r²SCAN+rVV10 with HSE06 band edges gives cubic GeTe(100) with a Sc2O3(100) overlayer a valence band lineup (Sc2O3 measured from GeTe) of -3.88 eV and a conduction band lineup (Sc2O3 measured from GeTe) of 1.53 eV.
r²SCAN+rVV10 with HSE06 band edges predicts that BaF2(111) with an YOF(0001) overlayer has a valence band lineup (YOF measured from BaF2) of 2.10 eV and a conduction band lineup (YOF measured from BaF2) of -0.07 eV.
r²SCAN+rVV10 gives AgGaS2(101) with a MgGeP2(101) overlayer, fit 3 (remark: this method missed its lab check) a valence band lineup (MgGeP2 measured from AgGaS2) of -0.25 eV and a conduction band lineup (MgGeP2 measured from AgGaS2) of -0.15 eV.
r²SCAN+rVV10 with HSE06 band edges gives Pca21 ZrO2(100) on I-43d Sc4C3(100) a valence band lineup (ZrO2 measured from Sc4C3) of -3.87 eV and a conduction band lineup (ZrO2 measured from Sc4C3) of 0.66 eV.
r²SCAN+rVV10 with HSE06 band edges gives As2Se3(010) with a ferroelectric orthorhombic HfO2(110) overlayer a valence band lineup (HfO2 measured from As2Se3) of -1.49 eV and a conduction band lineup (HfO2 measured from As2Se3) of 2.59 eV.
r²SCAN+rVV10 with HSE06 band edges gives P63/m Sr3GaN3(0001) on P41212 TeO2(110) a valence band lineup (Sr3GaN3 measured from TeO2) of 1.73 eV and a conduction band lineup (Sr3GaN3 measured from TeO2) of -0.97 eV.
r²SCAN+rVV10 with HSE06 band edges predicts that I41/amd TiO2(101) on P-3m1 SnSe2(0001) has a valence band lineup (TiO2 measured from SnSe2) of -1.95 eV and a conduction band lineup (TiO2 measured from SnSe2) of 0.37 eV.
r²SCAN+rVV10 with HSE06 band edges gives P4/nmm SrHCl(001) on Cmc21 SrBi2Ta2O9(100) a valence band lineup (SrHCl measured from SrBi2Ta2O9) of 1.08 eV and a conduction band lineup (SrHCl measured from SrBi2Ta2O9) of 2.38 eV.
r²SCAN+rVV10 with HSE06 band edges predicts that AgCuS(010) with a KO(110) overlayer has a valence band lineup (KO measured from AgCuS) of -0.31 eV and a conduction band lineup (KO measured from AgCuS) of 2.80 eV.
r²SCAN+rVV10 with HSE06 band edges gives F-43m ZnS(110) on Pbcn CaNb2O6(010) a valence band lineup (ZnS measured from CaNb2O6) of 2.35 eV and a conduction band lineup (ZnS measured from CaNb2O6) of 0.47 eV.
r²SCAN+rVV10 predicts that AgAlTe2(110) with a CuInTe2(110) overlayer (remark: not checked against measurements) has a valence band lineup (CuInTe2 measured from AgAlTe2) of 0.55 eV and a conduction band lineup (CuInTe2 measured from AgAlTe2) of -0.74 eV.
r²SCAN+rVV10 with HSE06 band edges gives F-43m ZnSe(110) on R-3c InF3(01-12) a valence band lineup (ZnSe measured from InF3) of 4.64 eV and a conduction band lineup (ZnSe measured from InF3) of 0.54 eV.
r²SCAN+rVV10 with HSE06 band edges predicts that WO3(001) with a SrCN2(01-12) overlayer has a valence band lineup (SrCN2 measured from WO3) of 1.60 eV and a conduction band lineup (SrCN2 measured from WO3) of 4.34 eV.
r²SCAN+rVV10 predicts that AgAlS2(110) with a MgSiAs2(110) overlayer, fit 2 (remark: this method missed its lab check) has a valence band lineup (MgSiAs2 measured from AgAlS2) of 1.02 eV and a conduction band lineup (MgSiAs2 measured from AgAlS2) of -0.05 eV.
r²SCAN+rVV10 with HSE06 band edges predicts that CdCN2(01-12) with an AlP(100) overlayer has a valence band lineup (AlP measured from CdCN2) of 0.81 eV and a conduction band lineup (AlP measured from CdCN2) of -0.53 eV.
DFT-HSE06 predicts that CdGeAs2(101) with a CdSiAs2(101) overlayer, fit 2 (remark: not checked against measurements) has a valence band lineup (CdSiAs2 measured from CdGeAs2) of -0.26 eV and a conduction band lineup (CdSiAs2 measured from CdGeAs2) of 0.74 eV.
r²SCAN+rVV10 with HSE06 band edges predicts that I-42d ZnSnAs2(110) on I-42d CuInSe2(110) (remark: not checked against measurements) has a valence band lineup (ZnSnAs2 measured from CuInSe2) of 0.37 eV and a conduction band lineup (ZnSnAs2 measured from CuInSe2) of 0.27 eV.
Experimentally, the interface of AlP with GaP (zincblende) has a valence band offset of 0.55 eV (GaP's edge is the higher). r²SCAN+rVV10 with HSE06 band edges gives GaP(110) with an AlP(110) overlayer a valence band lineup (AlP measured from GaP) of -0.66 eV and a conduction band lineup (AlP measured from GaP) of -0.61 eV.
r²SCAN+rVV10 with HSE06 band edges predicts that InGaSb2(001) [zincblende (100)] with a CsCl(100) overlayer has a valence band lineup (CsCl measured from InGaSb2) of -4.34 eV and a conduction band lineup (CsCl measured from InGaSb2) of 2.13 eV.
r²SCAN+rVV10 with HSE06 band edges predicts that GaP(100) with a BaNb2O6(021) overlayer has a valence band lineup (BaNb2O6 measured from GaP) of -3.84 eV and a conduction band lineup (BaNb2O6 measured from GaP) of -1.71 eV.
r²SCAN+rVV10 with HSE06 band edges predicts that AlP(110) with a MgAl2C2(10-11) overlayer has a valence band lineup (MgAl2C2 measured from AlP) of 0.86 eV and a conduction band lineup (MgAl2C2 measured from AlP) of 1.12 eV.
r²SCAN+rVV10 with HSE06 band edges gives NbRuSb(100) with a BiOCl(001) overlayer a valence band lineup (BiOCl measured from NbRuSb) of -3.01 eV.
r²SCAN+rVV10 with HSE06 band edges gives ThOS(001) with a cubic PbTiO3(100) overlayer a valence band lineup (PbTiO3 measured from ThOS) of 1.09 eV and a conduction band lineup (PbTiO3 measured from ThOS) of 1.95 eV.
r²SCAN+rVV10 with dielectric-dependent hybrid r²SCAN band edges predicts that MgGeAs2(100) with a MgSiAs2(100) overlayer, fit 3 (remark: not checked against measurements) has a valence band lineup (MgSiAs2 measured from MgGeAs2) of -0.23 eV and a conduction band lineup (MgSiAs2 measured from MgGeAs2) of 0.06 eV.